Calculated properties

crystal  symmetry  theory  remark  result
ErPdCu4  F-43m  r²SCAN  -  bulk elastic modulus 138 GPa
RuNi$_4$Y (201) surface  Cmmm, #65  r²SCAN  -  work function 4.1 eV
Bi$_2$Sc$_4$O  I4/mmm, #139  r²SCAN+rVV10  with spin-orbit coupling  formation energy with respect to competing phases 103 meV per atom
RhHgO$_2$  R-3m, #166  GGA-PBEsol  -  bulk elastic modulus 88 GPa